DFT results

Al2CoTa (110) in P4/mmm, t_film = 8.0 Å / PBEsol+DMFT / calculated band gap: 0.00 eV
BiMnO4 (010) in Cmmm, t_film = 6.7 Å / GGA-PBEsol / calculated band gap: 0.00 eV
ScPoBr in Pmmn / HSEsol / calculated band gap: 0.75 eV
HfIn2O5, (001) slab, ~11 Å thick, indexed on the ordered crystal's axes, outermost In replaced by Ga / TASK / calculated band gap: 3.89 eV